Computed values

- SrMg3TiN4 (space group I41/a), N vacancy, site 16f at 0.08 0.08 0.69: HSE06 (3+/2+) triple donor level above the valence band 0.65 eV, (3+/2+) triple donor level below the conduction band 2.94 eV, (2+/+) double donor level above the valence band 1.29 eV, (2+/+) double donor level below the conduction band 2.30 eV, (+/0) donor level above the valence band 2.36 eV, (+/0) donor level below the conduction band 1.24 eV
- C15 HfFe2 (space group Fd-3m), (110) surface, ending in half a plane of Fe over HfFe: r²SCAN E_vac − EF 3.88 eV
- Ir, vacancy-mediated Mg diffusion on the Ir sublattice: r²SCAN migration barrier in all three dimensions 2.68 eV, energy at the top of the highest solute-atom jump 0.80 eV, activation energy for diffusion 4.35 eV, E_form(vacancy) 1.58 eV, solute-vacancy binding energy (positive when binding is favorable) -0.09 eV
- Sc2S1.5Se1.5 (space group #70), randomly mixed alloy: r²SCAN mixing energy 7.2 meV atom⁻¹, ΔH_mix/[x(1 − x)] 0.048 eV per shared site, density 3.74 g/cc, volume in excess of the Vegard's law prediction 0.0 %
- huntite-type Al3B4HoO12, Al-on-Ho antisite defect (Al(Ho)): r2SCAN with HSE06 band edges (remark: 4f levels left out) (0/−) acceptor level above the valence band 6.09 eV, (0/−) acceptor level below the conduction band 1.43 eV, (−/2−) double acceptor level above the valence band 6.74 eV, (−/2−) double acceptor level below the conduction band 0.79 eV
- HoTaO4 (space group C2/c), interstitial Ta: r2SCAN with HSE06 band edges zero-phonon line (ZPL) for hole capture at q = +3 2.92 eV, relaxation energy for hole capture in charge state +3 0.88 eV, mean phonon energy Eph for capture of a hole by the +3 charge state 56 meV, lower bound on the HR factor for hole capture at charge +3 15.7, classical activation energy for non-radiative capture of a hole by the defect with charge +3 1.19 eV, peak emission energy Eem for hole capture at charge +3 (if radiative) 2.04 eV
- Zn2Sn2As3P (space group C2), C on P's site, in the growth that favours it most: r2SCAN+rVV10 with HSE06 band edges ΔHf (EF = E_VBM + Eg/2) 2.19 eV
- 4H-CSi (space group #186), pair made of a P-on-C substitution and a S-on-C substitution (P(C)–S(C)): HSE06 net spin moment at charge +3 0 Bohr magnetons, net spin moment at charge +2 1 Bohr magnetons, net spin moment at charge +1 0 Bohr magnetons, net spin moment at charge 0 1 Bohr magnetons
- Ca3Ga2P4 (space group C2/c), (110) surface, ending in Ca over P: r²SCAN isotropic surface stress f (tensile positive) 0.5 N/m
- tetragonal BaO2, F-on-O substitution (F(O)): r2SCAN with HSE06 band edges (remark: further charges may be stable) unpaired-electron count n_unp at a net charge of 0 1, unpaired-electron count n_unp at a net charge of -1 0.00
- orthorhombic N2SiZn (space group #33), interstitial Zn diffusion, ion charge: 2, path: the easiest: r2SCAN on a learned potential's paths migration energy 0.19 eV
- Ca4GeSe5(110) (space group #79), terminated by a half-occupied layer of GeSe over CaSe, from the bulk band edges: r2SCAN+rVV10 electron affinity 2.91 eV